Relaxed structures from a DFT study of Ta on Si's site at the C core of the basal 30° Shockley partial in SiC (P63mc)

They can include metastable forms and reference structures, such as a clean host or a free molecule. Learned potentials proposed many of the starting structures, and made any amorphous part.

The defect in the dipole's cell (C448Si447Ta, charge +1), relaxed in r2SCAN:
896
Lattice="19.1785 -20.1684 -0.681 18.2296 20.1684 0.7312 0 0 12.3107" pbc="T T T"
Si 20.821 -2.2 0.127
C 15.383 -0.336 0.063
C 17.269 -17.957 0.194
Si 20.83 -17.33 0.199
C 20.898 -5.353 0.239
Si 19.108 -4.732 0.225
C 19.054 -2.836 0.152
C 24.433 -2.799 0.181
Si 15.493 -2.231 0.183
Si 26.209 -2.136 0.194
C 15.551 -15.436 0.286
C 20.884 -15.441 0.251
Si 19.11 -14.809 0.261
C 19.139 -12.914 0.291
C 24.495 -12.918 0.315
Si 15.584 -12.292 0.325
Si 20.922 -12.288 0.292
C 15.593 -10.407 0.324
C 20.932 -10.397 0.302
Si 17.37 -9.776 0.301
Si 22.712 -9.759 0.323
C 17.363 -7.882 0.282
C 22.706 -7.859 0.316
Si 15.585 -7.27 0.298
Si 20.919 -7.244 0.282
C 15.565 -5.382 0.269
Si 13.786 -4.773 0.312
Si 24.474 -4.694 0.275
C 13.74 -2.875 0.27
C 10.116 -0.575 0.312
C 13.805 -12.906 0.364
Si 26.282 -12.295 0.361
C 10.256 -10.394 0.429
C 26.285 -10.395 0.384
Si 12.036 -9.782 0.376
Si 28.068 -9.76 0.449
C 12.033 -7.898 0.357
Si 10.253 -7.296 0.421
Si 26.284 -7.207 0.391
C 10.248 -5.418 0.432
C 26.281 -5.296 0.357
Si 10.218 -2.402 0.434
C 28.066 -7.851 0.476
Si 8.464 -4.812 0.513
Si 29.895 -4.696 0.543
C 31.674 -5.348 0.597
C 8.458 -2.942 0.569
C 29.941 -2.8 0.603
C 3.221 -2.844 0.673
Si 4.997 -2.222 0.662
Si 31.754 -2.19 0.691
Si 8.563 0.284 0.74
C 5.078 -0.324 0.759
C 31.88 -0.296 0.838
Si 3.323 0.315 0.783
Si 35.42 0.321 0.841
Si 30.142 0.344 0.91
C 3.422 2.205 0.878
C 8.816 2.145 1.003
C 30.202 2.242 1.025
Si 7.021 2.815 0.95
Si 33.738 2.844 0.962
C 7.076 4.703 0.999
Si 5.29 5.351 0.968
Si 28.479 2.97 1.141
Si 10.685 5.316 1.119
Si 32.016 5.372 1.07
C 10.686 7.223 1.122
C 12.492 4.703 1.248
C 28.489 4.826 1.163
Si 26.709 5.419 1.239
C 26.707 7.296 1.232
Si 12.47 7.863 1.201
Si 28.487 7.9 1.173
C 12.463 9.759 1.213
Si 24.925 10.395 1.23
C 24.928 12.278 1.228
Si 12.472 12.927 1.247
C 24.997 2.252 1.313
C 17.863 4.725 1.349
C 23.181 4.752 1.319
Si 16.077 5.352 1.317
Si 21.404 5.373 1.338
C 16.05 7.247 1.277
C 21.382 7.264 1.306
Si 17.828 7.878 1.299
Si 23.153 7.895 1.283
C 17.817 9.766 1.29
C 23.148 9.775 1.267
Si 14.248 10.395 1.259
Si 19.596 10.399 1.292
C 14.253 12.294 1.281
C 19.603 12.293 1.302
Si 17.827 12.916 1.31
Si 23.157 12.906 1.274
C 17.853 14.806 1.342
C 23.174 14.791 1.307
Si 16.081 15.44 1.341
Si 21.409 15.431 1.343
Si 25.074 0.353 1.434
C 14.329 2.182 1.405
C 19.704 2.215 1.42
Si 12.526 2.822 1.359
Si 17.918 2.837 1.416
Si 23.224 2.865 1.367
C 16.133 17.335 1.403
Si 17.922 17.965 1.422
C 23.343 -0.297 1.521
Si 19.809 0.32 1.525
C 18.003 19.86 1.5
C 18.057 -0.324 1.561
Si 14.477 0.285 1.599
C 19.929 -17.958 1.724
Si 18.164 -17.329 1.741
C 16.395 -2.852 1.723
C 21.731 -2.823 1.689
Si 18.154 -2.214 1.677
Si 23.503 -2.181 1.685
C 18.213 -15.44 1.795
Si 16.444 -14.807 1.825
Si 21.785 -14.81 1.8
C 21.815 -12.913 1.829
Si 18.25 -12.292 1.835
C 18.26 -10.404 1.839
Si 20.038 -9.768 1.837
C 14.698 -7.89 1.846
C 20.032 -7.872 1.822
Si 18.25 -7.257 1.814
C 18.228 -5.368 1.776
C 23.582 -5.333 1.817
Si 16.446 -4.748 1.789
Si 21.784 -4.718 1.771
C 27.207 -2.719 1.814
Si 12.846 -2.286 1.832
C 12.72 -0.423 1.766
C 16.47 -12.915 1.855
Si 12.923 -12.28 1.914
Si 23.601 -12.287 1.852
C 12.928 -10.402 1.907
C 23.608 -10.392 1.869
Si 14.704 -9.78 1.867
Si 25.391 -9.753 1.913
C 25.387 -7.844 1.919
Si 12.918 -7.284 1.885
Si 23.597 -7.228 1.859
C 12.903 -5.399 1.871
Si 27.192 -4.651 1.902
Si 9.363 -9.781 1.977
C 9.361 -7.904 1.966
Si 7.585 -7.288 2.031
Si 28.965 -7.219 2.033
Si 11.121 -4.8 1.968
C 11.086 -2.894 1.997
C 7.591 -5.414 2.062
C 28.976 -5.315 2.05
Si 5.831 -4.757 2.117
Si 7.639 -2.267 2.149
Si 29.053 -2.158 2.143
Si 32.582 -4.72 2.16
C 5.863 -2.862 2.181
C 32.633 -2.824 2.229
Si 2.346 -2.208 2.224
Si 34.432 -2.2 2.269
C 7.743 -0.366 2.273
C 2.421 -0.312 2.301
Si 0.665 0.32 2.321
Si 5.977 0.297 2.316
Si 27.636 0.55 2.346
C 34.521 -0.305 2.369
Si 32.762 0.329 2.404
Si 4.328 2.83 2.438
C 29.274 -0.293 2.455
C 6.107 2.185 2.456
C 32.845 2.219 2.497
C 4.386 4.72 2.491
Si 9.765 2.74 2.626
Si 31.092 2.86 2.566
C 9.786 4.653 2.625
C 31.124 4.749 2.615
Si 7.992 5.321 2.562
C 8.004 7.23 2.584
C 27.619 2.368 2.704
Si 29.369 5.416 2.694
C 29.376 7.293 2.704
Si 9.789 7.86 2.652
C 9.785 9.762 2.678
Si 11.568 10.399 2.743
Si 25.851 2.917 2.823
C 25.826 4.79 2.796
Si 13.397 5.342 2.793
Si 24.054 5.396 2.842
C 13.374 7.237 2.754
C 18.72 7.255 2.845
C 24.041 7.281 2.82
Si 15.155 7.871 2.804
Si 20.493 7.884 2.843
Si 25.816 7.9 2.777
C 15.143 9.762 2.803
C 20.485 9.77 2.829
C 25.814 9.775 2.761
Si 16.926 10.397 2.827
Si 22.261 10.401 2.811
C 11.569 12.304 2.771
C 16.932 12.293 2.843
C 22.267 12.29 2.815
Si 15.153 12.918 2.831
Si 20.495 12.914 2.842
C 11.599 2.124 2.872
C 22.356 2.23 2.925
Si 15.241 2.825 2.939
Si 20.578 2.848 2.945
C 15.188 4.713 2.855
C 20.526 4.736 2.887
Si 18.746 5.362 2.882
C 15.179 14.809 2.864
C 20.517 14.802 2.875
Si 18.748 15.436 2.892
C 26.054 -0.247 2.987
Si 22.448 0.335 3.04
C 17.036 2.204 2.964
C 18.796 17.331 2.951
C 15.422 -0.343 3.125
C 20.701 -0.312 3.083
Si 17.164 0.308 3.08
C 19.053 -2.836 3.231
Si 20.818 -2.2 3.207
C 17.269 -17.957 3.271
Si 20.828 -17.33 3.276
C 20.884 -15.44 3.329
Si 19.109 -14.808 3.339
C 15.572 -5.388 3.345
C 20.898 -5.354 3.318
Si 19.108 -4.732 3.304
C 13.761 -2.898 3.344
C 24.449 -2.786 3.258
Si 15.504 -2.236 3.255
Si 26.237 -2.116 3.278
Si 11.795 0.234 3.3
C 15.552 -15.435 3.363
C 13.806 -12.907 3.442
C 19.139 -12.914 3.369
C 24.497 -12.919 3.392
Si 15.585 -12.293 3.401
Si 20.922 -12.288 3.37
Si 26.285 -12.301 3.437
C 15.593 -10.408 3.4
C 20.931 -10.397 3.38
Si 17.371 -9.777 3.379
Si 22.712 -9.761 3.401
C 12.033 -7.902 3.435
C 17.366 -7.885 3.359
C 22.706 -7.861 3.394
Si 15.588 -7.273 3.375
Si 20.919 -7.245 3.36
C 26.283 -5.297 3.433
Si 13.794 -4.783 3.391
Si 24.48 -4.688 3.352
C 10.255 -10.394 3.507
C 26.286 -10.398 3.461
Si 12.036 -9.784 3.453
Si 28.069 -9.761 3.526
Si 10.251 -7.304 3.494
Si 26.285 -7.207 3.467
C 10.245 -5.435 3.507
C 28.066 -7.851 3.552
Si 8.474 -4.802 3.597
Si 29.894 -4.697 3.625
Si 10.229 -2.335 3.616
C 31.673 -5.348 3.675
C 8.472 -2.923 3.663
C 3.215 -2.845 3.748
C 29.937 -2.802 3.693
Si 4.988 -2.222 3.738
Si 31.749 -2.186 3.775
C 5.059 -0.325 3.823
C 31.861 -0.293 3.934
Si 3.313 0.316 3.852
Si 8.581 0.263 3.874
Si 35.422 0.322 3.919
Si 30.102 0.352 4.006
C 3.42 2.206 3.957
Si 7.025 2.81 4.03
Si 33.738 2.845 4.04
Si 5.293 5.349 4.045
C 8.806 2.14 4.092
C 30.204 2.24 4.109
C 7.078 4.7 4.077
Si 32.017 5.372 4.147
C 10.214 -0.515 4.156
Si 28.474 2.926 4.228
C 28.485 4.802 4.244
Si 10.697 5.306 4.193
C 10.689 7.217 4.197
C 12.501 4.689 4.315
Si 26.711 5.413 4.318
C 26.708 7.292 4.31
Si 12.471 7.861 4.277
Si 28.486 7.901 4.251
C 12.464 9.758 4.29
C 23.148 9.775 4.345
Si 14.248 10.394 4.336
Si 24.924 10.394 4.308
C 24.927 12.276 4.308
Si 12.472 12.927 4.325
C 24.997 2.261 4.387
Si 12.54 2.797 4.407
Si 23.224 2.866 4.442
C 17.864 4.725 4.427
C 23.18 4.753 4.396
Si 16.078 5.351 4.395
Si 21.404 5.373 4.415
C 16.051 7.246 4.354
C 21.382 7.264 4.384
Si 17.828 7.878 4.377
Si 23.152 7.895 4.36
C 17.817 9.766 4.368
Si 19.596 10.399 4.37
C 14.253 12.293 4.359
C 19.603 12.293 4.38
Si 17.827 12.916 4.388
Si 23.156 12.905 4.352
C 17.853 14.806 4.421
C 23.171 14.789 4.384
Si 16.081 15.44 4.418
Si 21.407 15.43 4.42
Si 25.114 0.37 4.494
C 14.358 2.188 4.479
C 19.705 2.215 4.499
Si 17.919 2.837 4.494
C 16.134 17.334 4.48
Si 17.922 17.964 4.5
C 18.053 -0.323 4.644
C 23.363 -0.288 4.582
Si 14.547 0.293 4.647
Si 19.806 0.32 4.606
C 18.004 19.86 4.58
C 12.858 -0.376 4.739
C 19.93 -17.959 4.803
Si 18.164 -17.329 4.82
Si 21.786 -4.716 4.848
C 16.395 -2.85 4.804
C 21.735 -2.82 4.764
Si 18.154 -2.213 4.757
Si 23.508 -2.173 4.757
C 18.213 -15.44 4.873
Si 16.444 -14.807 4.903
Si 21.785 -14.808 4.878
C 16.47 -12.914 4.933
C 21.815 -12.912 4.907
Si 18.25 -12.292 4.913
Si 23.603 -12.29 4.929
C 18.26 -10.404 4.917
C 23.609 -10.393 4.946
Si 14.708 -9.785 4.945
Si 20.038 -9.769 4.916
C 14.707 -7.901 4.924
C 20.031 -7.873 4.901
Si 18.249 -7.257 4.892
Si 23.598 -7.228 4.935
C 12.93 -5.433 4.947
C 18.228 -5.368 4.855
C 23.584 -5.333 4.891
Si 16.445 -4.747 4.867
C 27.198 -2.729 4.895
Si 12.882 -2.276 4.879
Si 12.924 -12.28 4.992
C 12.929 -10.402 4.985
Si 25.392 -9.755 4.99
C 9.362 -7.9 5.047
C 25.388 -7.844 4.996
Si 12.931 -7.3 4.963
Si 11.157 -4.851 5.026
Si 27.189 -4.655 4.98
C 11.173 -3.018 5.033
Si 9.363 -9.78 5.056
Si 7.586 -7.284 5.109
Si 28.964 -7.221 5.11
C 7.589 -5.409 5.137
C 28.973 -5.319 5.129
Si 5.827 -4.759 5.193
Si 32.583 -4.721 5.237
Si 7.601 -2.254 5.219
Si 29.023 -2.146 5.222
C 5.843 -2.87 5.256
C 32.638 -2.827 5.304
Si 2.35 -2.208 5.304
Si 34.434 -2.2 5.346
C 7.613 -0.358 5.327
C 2.431 -0.312 5.385
C 34.528 -0.306 5.444
Si 0.669 0.319 5.402
Si 5.924 0.305 5.388
C 29.162 -0.262 5.516
Si 32.774 0.331 5.473
C 6.097 2.191 5.533
Si 4.327 2.836 5.516
C 32.848 2.22 5.574
Si 31.096 2.862 5.641
C 4.385 4.723 5.568
Si 7.999 5.318 5.636
Si 9.797 2.747 5.684
C 9.795 4.657 5.699
C 31.126 4.75 5.692
C 8.006 7.227 5.662
Si 9.79 7.857 5.727
C 27.59 2.372 5.777
Si 29.371 5.418 5.763
C 13.373 7.234 5.83
C 29.376 7.294 5.779
C 9.786 9.76 5.754
C 25.814 9.775 5.839
Si 11.568 10.399 5.82
C 11.569 12.304 5.848
C 10.25 -0.519 5.909
C 11.64 2.155 5.932
Si 25.837 2.928 5.898
C 15.19 4.715 5.935
C 25.82 4.797 5.876
Si 13.395 5.335 5.864
Si 24.05 5.399 5.92
C 18.72 7.255 5.922
C 24.04 7.283 5.897
Si 15.154 7.87 5.881
Si 20.494 7.884 5.921
Si 25.816 7.9 5.855
C 15.143 9.761 5.881
C 20.485 9.77 5.907
Si 16.926 10.396 5.905
Si 22.261 10.401 5.889
C 16.932 12.292 5.921
C 22.267 12.291 5.894
Si 15.153 12.918 5.908
Si 20.495 12.915 5.921
C 15.18 14.808 5.941
C 25.947 -0.284 6.044
C 17.039 2.206 6.045
C 22.36 2.23 6.003
Si 15.244 2.827 6.012
Si 20.58 2.848 6.023
C 20.527 4.736 5.965
Si 18.747 5.362 5.96
C 20.518 14.802 5.955
Si 18.749 15.437 5.97
C 18.797 17.332 6.03
Si 22.461 0.336 6.109
Si 27.59 0.554 6.14
C 15.417 -0.336 6.217
C 20.711 -0.312 6.159
Si 11.881 0.266 6.167
Si 17.162 0.311 6.17
C 19.057 -2.836 6.308
C 24.432 -2.799 6.337
Si 15.505 -2.227 6.337
Si 20.823 -2.2 6.283
Si 26.209 -2.136 6.35
C 17.268 -17.957 6.35
Si 20.831 -17.331 6.355
C 15.551 -15.436 6.442
C 20.885 -15.441 6.406
Si 19.11 -14.809 6.417
C 19.14 -12.914 6.447
Si 20.923 -12.289 6.447
C 17.365 -7.883 6.438
Si 20.92 -7.244 6.437
C 15.569 -5.383 6.424
C 20.899 -5.354 6.394
Si 19.11 -4.732 6.381
Si 24.474 -4.694 6.431
C 13.757 -2.875 6.422
C 13.805 -12.906 6.521
C 24.5 -12.923 6.469
Si 15.584 -12.292 6.481
C 15.593 -10.408 6.48
C 20.932 -10.398 6.457
C 26.286 -10.399 6.538
Si 12.036 -9.783 6.532
Si 17.37 -9.776 6.457
Si 22.713 -9.76 6.478
C 12.032 -7.902 6.513
C 22.707 -7.859 6.471
Si 15.586 -7.27 6.452
Si 26.284 -7.207 6.545
C 26.281 -5.296 6.512
Si 13.791 -4.771 6.463
Si 10.256 -2.326 6.5
C 10.256 -10.395 6.586
Si 28.069 -9.761 6.603
C 28.066 -7.851 6.63
Si 10.252 -7.296 6.576
C 10.25 -5.423 6.582
Si 8.481 -4.79 6.661
Si 29.895 -4.696 6.698
C 8.492 -2.908 6.707
C 31.673 -5.348 6.752
C 3.221 -2.844 6.83
C 29.941 -2.8 6.759
Si 4.997 -2.222 6.819
Si 31.754 -2.19 6.846
Si 8.674 0.249 6.766
C 5.075 -0.326 6.923
Si 3.322 0.315 6.945
C 31.88 -0.296 6.994
Si 35.419 0.321 6.998
C 3.423 2.204 7.035
Si 30.142 0.344 7.066
C 8.85 2.119 7.147
Si 7.047 2.794 7.097
Si 33.738 2.844 7.118
Si 5.299 5.343 7.121
C 30.202 2.242 7.181
C 7.088 4.689 7.152
Si 32.016 5.372 7.225
Si 7.108 7.867 7.194
Si 28.479 2.97 7.297
C 28.489 4.826 7.318
Si 10.697 5.308 7.27
C 10.688 7.219 7.276
Si 28.487 7.899 7.329
C 12.5 4.696 7.395
Si 26.709 5.418 7.395
C 16.051 7.248 7.432
C 26.707 7.295 7.387
Si 12.471 7.863 7.353
Si 23.153 7.895 7.439
C 12.463 9.76 7.366
C 17.817 9.766 7.446
C 23.148 9.775 7.423
Si 14.249 10.395 7.414
Si 19.596 10.399 7.448
Si 24.925 10.396 7.386
C 14.253 12.294 7.437
C 24.928 12.279 7.385
Si 12.472 12.927 7.402
Si 23.157 12.906 7.431
C 24.997 2.252 7.468
Si 12.538 2.807 7.471
Si 23.223 2.865 7.523
C 17.864 4.726 7.506
C 23.181 4.752 7.475
Si 16.079 5.354 7.472
Si 21.404 5.373 7.493
C 21.382 7.264 7.462
Si 17.828 7.878 7.455
C 19.603 12.293 7.458
Si 17.827 12.916 7.465
C 17.853 14.806 7.499
C 23.174 14.791 7.465
Si 16.081 15.44 7.496
Si 21.409 15.431 7.499
Si 25.075 0.353 7.59
C 14.349 2.193 7.556
C 19.706 2.216 7.577
Si 17.921 2.839 7.572
C 16.133 17.335 7.559
Si 17.921 17.964 7.579
C 18.066 -0.323 7.718
C 23.343 -0.297 7.677
Si 14.486 0.301 7.714
Si 19.814 0.321 7.682
C 18.002 19.86 7.659
C 21.732 -2.822 7.846
Si 18.158 -2.213 7.834
Si 23.503 -2.181 7.841
C 12.716 -0.358 7.768
C 19.93 -17.959 7.88
Si 18.164 -17.329 7.897
C 18.229 -5.368 7.932
Si 16.448 -4.747 7.943
Si 21.784 -4.718 7.927
C 16.4 -2.851 7.88
Si 12.847 -2.248 7.943
C 18.214 -15.44 7.95
Si 16.445 -14.807 7.98
Si 21.788 -14.813 7.954
C 16.47 -12.915 8.011
C 21.817 -12.915 7.984
Si 18.251 -12.292 7.99
Si 23.603 -12.289 8.005
C 18.26 -10.404 7.995
C 23.609 -10.393 8.023
Si 14.703 -9.779 8.022
Si 20.039 -9.768 7.993
C 14.697 -7.888 8.001
C 20.032 -7.872 7.978
Si 12.916 -7.28 8.037
Si 18.25 -7.257 7.97
Si 23.598 -7.228 8.014
C 12.901 -5.394 8.018
C 23.583 -5.333 7.972
C 27.207 -2.719 7.969
Si 12.923 -12.28 8.07
C 12.928 -10.402 8.063
Si 9.364 -9.779 8.133
Si 25.391 -9.754 8.067
C 9.362 -7.9 8.123
C 25.387 -7.844 8.073
Si 11.124 -4.776 8.097
Si 27.191 -4.651 8.057
C 11.09 -2.855 8.099
Si 7.589 -7.279 8.184
Si 28.965 -7.219 8.187
C 7.6 -5.4 8.211
C 28.976 -5.315 8.205
Si 5.838 -4.752 8.269
Si 32.581 -4.72 8.316
C 5.88 -2.855 8.331
Si 7.666 -2.258 8.286
Si 29.052 -2.158 8.299
C 32.633 -2.824 8.384
Si 2.349 -2.208 8.38
Si 34.431 -2.2 8.425
C 7.833 -0.364 8.375
C 2.425 -0.313 8.462
C 34.52 -0.306 8.525
Si 0.667 0.32 8.48
Si 6.024 0.295 8.451
Si 27.636 0.55 8.502
C 29.274 -0.293 8.61
Si 32.761 0.329 8.559
C 6.125 2.18 8.606
Si 4.339 2.825 8.589
C 4.391 4.716 8.644
C 32.844 2.219 8.652
Si 31.091 2.86 8.722
Si 7.995 5.32 8.713
C 8.005 7.229 8.739
Si 9.782 2.743 8.761
C 9.79 4.656 8.776
C 31.124 4.749 8.77
Si 29.369 5.416 8.85
Si 9.789 7.861 8.803
C 9.785 9.762 8.832
C 27.619 2.368 8.86
Si 13.398 5.35 8.935
C 13.375 7.244 8.905
C 29.376 7.293 8.86
Si 25.817 7.901 8.933
C 25.815 9.775 8.916
Si 11.568 10.399 8.897
C 11.569 12.305 8.926
C 11.625 2.16 9.005
Si 25.851 2.917 8.978
C 15.188 4.717 9.011
C 20.526 4.736 9.044
C 25.826 4.79 8.952
Si 18.746 5.362 9.038
Si 24.054 5.396 8.998
C 18.719 7.256 9.001
C 24.042 7.281 8.975
Si 15.155 7.874 8.959
Si 20.493 7.885 8.999
C 15.144 9.763 8.959
C 20.485 9.77 8.985
Si 16.926 10.397 8.983
Si 22.261 10.401 8.967
C 16.932 12.293 8.999
C 22.267 12.291 8.971
Si 15.153 12.918 8.986
Si 20.494 12.915 8.998
C 15.178 14.809 9.019
C 20.517 14.802 9.032
Si 18.749 15.437 9.048
C 26.054 -0.246 9.143
C 17.036 2.206 9.121
C 22.355 2.23 9.082
Si 15.242 2.83 9.086
Si 20.578 2.848 9.102
C 18.797 17.331 9.107
C 20.701 -0.312 9.242
Si 17.163 0.31 9.23
Si 22.448 0.335 9.197
C 15.415 -0.338 9.261
Si 11.845 0.286 9.278
C 17.269 -17.957 9.427
Si 20.833 -17.332 9.43
C 19.053 -2.835 9.389
C 24.449 -2.786 9.413
Si 15.501 -2.232 9.404
Si 20.818 -2.2 9.363
Si 26.237 -2.116 9.433
C 15.552 -15.435 9.519
C 20.886 -15.442 9.483
Si 19.111 -14.81 9.494
C 19.14 -12.914 9.524
C 24.496 -12.918 9.547
Si 20.923 -12.289 9.524
C 20.932 -10.398 9.535
Si 17.37 -9.776 9.534
C 17.364 -7.883 9.514
C 22.706 -7.86 9.549
Si 15.586 -7.271 9.529
Si 20.919 -7.245 9.515
C 15.568 -5.385 9.498
C 20.897 -5.354 9.473
Si 13.791 -4.779 9.532
Si 19.108 -4.731 9.459
Si 24.48 -4.688 9.508
C 13.751 -2.89 9.473
C 13.806 -12.906 9.598
Si 15.585 -12.292 9.557
Si 26.283 -12.296 9.59
C 15.593 -10.407 9.556
C 26.285 -10.395 9.615
Si 12.036 -9.78 9.608
Si 22.712 -9.76 9.555
C 12.033 -7.896 9.59
Si 10.254 -7.291 9.646
Si 26.285 -7.207 9.622
C 26.283 -5.296 9.588
C 10.256 -10.392 9.663
Si 28.069 -9.76 9.681
C 28.066 -7.85 9.708
C 10.252 -5.412 9.653
Si 8.479 -4.792 9.749
Si 10.244 -2.326 9.724
C 31.673 -5.348 9.83
Si 29.894 -4.697 9.781
C 8.487 -2.908 9.814
C 29.936 -2.802 9.849
C 3.226 -2.842 9.902
Si 5.005 -2.222 9.887
Si 31.749 -2.186 9.931
C 10.29 -0.47 9.963
C 5.099 -0.325 9.968
Si 3.333 0.314 10.003
Si 8.629 0.291 10.024
C 31.86 -0.293 10.09
Si 35.422 0.322 10.074
C 3.428 2.203 10.109
Si 30.102 0.352 10.161
C 8.817 2.16 10.241
Si 7.028 2.816 10.18
Si 33.738 2.845 10.195
C 7.077 4.705 10.231
Si 5.292 5.35 10.198
C 30.204 2.24 10.265
Si 10.689 5.32 10.345
Si 32.017 5.372 10.302
Si 28.474 2.927 10.383
C 28.485 4.802 10.4
C 10.686 7.225 10.352
Si 12.471 7.863 10.431
Si 28.486 7.903 10.406
C 12.464 9.76 10.445
C 24.997 2.261 10.543
Si 12.533 2.847 10.526
C 12.5 4.721 10.462
Si 26.711 5.413 10.473
C 16.049 7.247 10.51
C 21.382 7.265 10.539
C 26.708 7.293 10.465
Si 17.827 7.878 10.533
Si 23.153 7.895 10.516
C 17.817 9.766 10.524
C 23.148 9.776 10.5
Si 14.249 10.395 10.492
Si 19.596 10.399 10.526
Si 24.925 10.396 10.462
C 14.253 12.294 10.514
C 19.603 12.293 10.536
C 24.928 12.279 10.459
Si 12.472 12.927 10.48
Si 17.827 12.917 10.543
Si 23.158 12.908 10.506
C 23.176 14.793 10.537
C 14.341 2.194 10.633
Si 23.224 2.866 10.598
C 17.861 4.725 10.584
C 23.18 4.754 10.551
Si 16.076 5.352 10.551
Si 21.404 5.373 10.57
C 17.853 14.806 10.576
Si 16.081 15.44 10.574
Si 21.41 15.432 10.574
C 16.134 17.334 10.636
C 12.858 -0.426 10.75
C 23.363 -0.288 10.738
Si 25.114 0.37 10.65
C 19.702 2.215 10.656
Si 17.916 2.837 10.651
Si 17.922 17.964 10.655
C 18.003 19.859 10.736
C 18.043 -0.322 10.8
Si 14.55 0.3 10.78
Si 19.801 0.32 10.762
C 21.735 -2.82 10.92
Si 18.148 -2.212 10.913
Si 23.508 -2.173 10.913
C 19.933 -17.96 10.956
Si 18.165 -17.33 10.974
C 18.214 -15.44 11.028
Si 21.784 -14.809 11.033
Si 18.248 -7.256 11.047
C 18.224 -5.366 11.01
C 23.583 -5.333 11.046
Si 16.441 -4.746 11.022
Si 21.786 -4.716 11.004
C 16.385 -2.847 10.959
Si 12.874 -2.31 11.015
Si 16.444 -14.807 11.058
C 16.47 -12.914 11.088
C 21.815 -12.912 11.062
Si 12.924 -12.279 11.147
Si 18.25 -12.292 11.068
Si 23.601 -12.287 11.084
C 12.928 -10.4 11.14
C 18.26 -10.403 11.072
C 23.608 -10.392 11.101
Si 14.707 -9.782 11.1
Si 20.038 -9.768 11.07
Si 25.391 -9.753 11.145
C 14.704 -7.895 11.079
C 20.03 -7.872 11.056
Si 12.928 -7.292 11.116
Si 23.598 -7.227 11.09
C 12.922 -5.416 11.099
Si 27.189 -4.655 11.135
C 27.198 -2.729 11.05
Si 9.365 -9.776 11.21
C 9.365 -7.893 11.199
C 25.388 -7.843 11.151
Si 11.147 -4.835 11.183
C 11.142 -2.974 11.204
Si 7.586 -7.285 11.26
Si 28.965 -7.22 11.266
C 7.59 -5.411 11.286
C 28.973 -5.319 11.284
Si 5.829 -4.757 11.347
Si 32.583 -4.721 11.392
C 5.855 -2.865 11.41
Si 7.618 -2.258 11.375
Si 29.023 -2.146 11.378
C 32.638 -2.827 11.46
Si 2.354 -2.208 11.456
Si 34.434 -2.2 11.501
C 7.671 -0.354 11.481
C 2.439 -0.312 11.533
Si 5.948 0.307 11.54
C 34.528 -0.306 11.599
Si 0.673 0.318 11.554
Si 32.774 0.331 11.628
C 29.162 -0.262 11.671
C 6.103 2.193 11.686
C 32.848 2.22 11.729
Si 4.328 2.835 11.67
C 4.385 4.724 11.723
Si 9.738 2.8 11.837
Si 31.095 2.862 11.796
C 31.126 4.75 11.847
Si 7.981 5.339 11.792
C 7.998 7.24 11.817
C 27.59 2.372 11.933
C 9.769 4.692 11.855
Si 29.371 5.418 11.918
C 29.377 7.295 11.933
Si 9.787 7.862 11.883
C 9.785 9.763 11.91
C 25.821 4.797 12.031
Si 13.393 5.341 12.021
C 13.371 7.237 11.988
Si 15.154 7.871 12.038
Si 25.817 7.902 12.009
C 15.143 9.762 12.037
C 25.815 9.778 11.993
Si 11.568 10.4 11.975
Si 22.262 10.402 12.044
C 11.569 12.304 12.004
C 22.268 12.292 12.048
C 11.58 2.302 12.056
Si 25.837 2.928 12.053
C 15.184 4.713 12.092
C 20.527 4.735 12.12
Si 18.746 5.362 12.115
Si 24.051 5.4 12.075
C 18.72 7.255 12.078
C 24.041 7.284 12.053
Si 20.494 7.885 12.076
C 20.485 9.771 12.062
Si 16.925 10.396 12.06
C 16.932 12.292 12.076
Si 15.153 12.918 12.064
Si 20.495 12.915 12.075
C 15.18 14.809 12.096
C 20.519 14.803 12.108
Si 18.75 15.437 12.125
C 25.948 -0.284 12.199
C 17.029 2.204 12.201
C 22.359 2.23 12.158
Si 15.233 2.826 12.171
Si 20.579 2.847 12.178
C 18.8 17.332 12.184
C 20.708 -0.312 12.313
Ta 11.812 0.298 12.317
Si 17.147 0.31 12.326
Si 22.459 0.335 12.264
Si 27.59 0.554 12.296
